[hybrid DFT (HSE06)] amorphous ternary oxide containing gallium and zinc in a mole ratio of 1 to 2, O vacancy (charge +1; the missing O was bonded to 1 Ga and 2 Zn; nearest metals Zn at 1.7 Å, Ga at 1.9 Å, Zn at 2.5 Å, Zn at 3.4 Å and Zn at 3.4 Å) (remark: not checked against measurements; a learned potential made the glass): energy relative to the mean of the two neighbouring charge states (positive if this form is never stable) = 0.88 eV
[one-shot HSE06 on r2SCAN+rVV10 orbitals and geometries] a free-standing (001) film of 6 cation layers cut from polar orthorhombic (Pca21) HfO2, polar axis c, 1×2 cell, with 2 × (OH⁻ added on the positive face and H⁺ added on the negative face), doped with 1 Ce for Hf per 52 Å² cell, dopants in the outermost cation layer at the polarization's positive face (remark: not checked against measurements): solution energy (taking up fluorite CeO2 and giving off monoclinic HfO2) = -0.329 eV per Ce
[r2SCAN ΔSCF on r2SCAN+rVV10 geometries] gaseous bis(acetylacetonato)palladium (Pd(acac)2), O atom (bonded to C and Pd; one of 4 alike), molecule in vacuo (remark: its lab check passed, but lacked some of these elements): core-level O 1s binding energy (from the vacuum level, calibrated to one measured line) = 537.12 eV, core-level O 1s binding-energy shift (relative to O bonded to 2 H in gaseous H2O) = -2.78 eV, initial-state part of the O 1s shift (relative to O bonded to 2 H in gaseous H2O) = 0.20 eV, final-state (screening) part of the O 1s shift (relative to O bonded to 2 H in gaseous H2O) = -2.98 eV
[ωB97X-D3(BJ)] gaseous RhCp(C4H6)⁺, doublet, cation of: (butadiene)(cyclopentadienyl)rhodium: shortest Rh-C distance (center to ligand) = 2.159 Å, longest Rh-C distance (center to ligand) = 2.224 Å, C4H6-Rh-Cp angle = 162 degrees